We ran GGA-PBEsol on a freestanding sheet of Sn2VSe6 (P-31m) (2 monolayers) and found that its WF is 5.75 eV. We ran DFT-LDA on AlGaBSb3 (Imm2) and found that its atomic volume is 24.5 Å³ per atom. We ran GGA-PBEsol on a titanium-on-molybdenum substitution (site 1 of 2) in gamma'-molybdenum monocarbide (1 of 16 replaced) and found that its energy of substitution is 0.41 eV. When the (0001) surface of Fe3Ni (R-3m) (4.0 Å film) is calculated with GGA-PBEsol, the WF is 4.15 eV. We ran rev-vdW-DF2 on NiCoB2 (Pmc21) (remark: doubtful: it includes the strain energy of another functional's geometry) and found that its formation enthalpy is -0.32 eV per atom. We ran r²SCAN on dinickel germanide (P-62m) and found that its N(E) within ~0.4 eV of EF is 0.445 states/eV per atom. When Ga2PdPtZr2 (P-6m2) is calculated with HSE (remark: doubtful: it includes the strain energy of another functional's geometry), the formation enthalpy is -0.95 eV per atom. When Sb2CuCS2 (Cm) is calculated with GGA-PBEsol, the N(E) within ~0.4 eV of EF is 0.386 states/eV per atom. We ran HISS on the (010) face of ordered In0.8Ga0.2P0.2Sb0.8 (Cm) (film 4.5 angstroms in thickness) and found that its E_vac − E_CBM is 3.59 eV. We ran HSE12 on the (10-10) surface of Hf2GaN (P63/mmc) (5.5 Å film) and found that its WF is 4.21 eV. We ran GGA-PBEsol on the (010) face of Al3Pt (Pnma) (film 11.5 angstroms in thickness) and found that its WF is 3.91 eV. We ran r²SCAN on PoS2 (Fm-3m) and found that its N(E) within ~0.4 eV of EF is 0.229 states/eV per atom. When ordered Sn0.75Si0.25O2 (P3) is calculated with r²SCAN, the atomic volume is 21.6 Å³ per atom. When the (11-20) face of Pd5Ir (P-6m2) (film 4.1 angstroms in thickness) is calculated with vdW-DF3-opt2 (remark: doubtful: it includes the strain energy of another functional's geometry), the E_surf is 2.14 J m⁻². We ran r²SCAN on ordered In0.2Ga0.2Al0.6P (R3m) and found that its atomic volume is 21.4 Å³ per atom. When the neutral lanthanum vacancy in ZnIrLa (Pnma) (24-atom host supercell) is calculated with rev-vdW-DF2, the N(E) within ~0.4 eV of EF is 0.463 states/eV per atom. When the (100) surface of HfTa2Ge2 (P4/mbm) (10.4 Å film) is calculated with r2SCAN+SOC, the WF is 4.41 eV. We ran BEEF-vdW on a neutral tin-on-rhodium antisite defect in Sn3PtRh2La3 (P31m) (27-atom simulation cell, with respect to the elemental phases) (remark: doubtful: it includes the strain energy of another functional's geometry) and found that its formation energy is 1.36 eV. When SnCoAc2O6 (C2/m) is calculated with CAM-B3LYP (remark: not the ground state), the calculated largest energy gap near the Fermi level is 6.965 eV, the calculated energy gap between occupied and unoccupied states is 6.965 eV and the highest spin magnetic moment among all atomic sites is 2.689 μB. We ran DD-r2SCANH on an arsenic-on-selenium substitution in Ag3TeSe3Br (R3m) (1 of 12 replaced) and found that its calculated energy gap between occupied and unoccupied states is 1.286 eV, its total magnetic moment per cell is 1 μB and its highest spin magnetic moment among all atomic sites is 0.328 μB. When a beryllium-on-aluminum substitution (site 1 of 3) in Al5GaAs4Sb2 (P2) (1 of 10 replaced) is calculated with PBEsol+D3(BJ) (remark: doubtful: it includes the strain energy of another functional's geometry), the energy of substitution is 0.99 eV. When the (100) surface of BaMgPt2Al (I-4m2) (8.6 Å film) is calculated with r²SCAN (remark: doubtful), the N(E) within ~0.2 eV of EF is 0.461 states/eV per atom. We ran DFT-LDA on Sr substituting for Cs in Cs2PdF4 (P4/mmm) (1 in 8) and found that its calculated largest energy gap near the Fermi level is 1.672 eV and its calculated energy gap between occupied and unoccupied states is 0.000 eV. When ordered Mo0.5W2.5Nb (Cmcm) is calculated with r²SCAN, the N(E) within ~0.4 eV of EF is 0.410 states/eV per atom. We ran DFT-LDA on a tin-on-tantalum substitution (site 2 of 2) in 6R-tantalum disulphide (R3m) (1 of 8 replaced) and found that its N(E) within ~0.4 eV of EF is 0.457 states/eV per atom. When a chlorine-on-selenium substitution (site 4 of 4) in Se2F (P1) (4.17% Cl substitution) is calculated with HISS (remark: doubtful), the calculated largest energy gap near the Fermi level is 1.205 eV. We ran BLYP on Rh4Cr (I4/m) and found that its N(E) within ~0.2 eV of EF is 1.070 states/eV per atom, its spin polarization near the Fermi level is 18.69 % and its highest spin magnetic moment among all atomic sites is 1.930 μB. When ordered W0.8Mo0.2 (I4/m) is calculated with HSE, the calculated band gap is 0.00 eV. When the (001) face of ZnHf2C (Cmcm) (film 6.7 angstroms in thickness) is calculated with GGA-PBEsol, the E_surf is 1.93 J m⁻². When IrMnTiGe (F-43m) is calculated with HSE, the calculated band gap is 1.23 eV. When a gallium-on-germanium substitution (next to 4 Co, 1 Pd and 4 Pt) in Co2PtPdGe2 (P4mm) (1 of 8 replaced) is calculated with r²SCAN, the length of lattice vector a is 3.610 angstrom, the c-axis lattice parameter is 6.290 angstrom, the average nearest-neighbor distance at the 9-coordinate dopant site is 2.513 angstrom and the change in average atomic volume is 0.382 %. When ordered MnAl0.75Ga0.25Ge (I4mm) is calculated with SOGGA, the formation enthalpy is -0.24 eV per atom.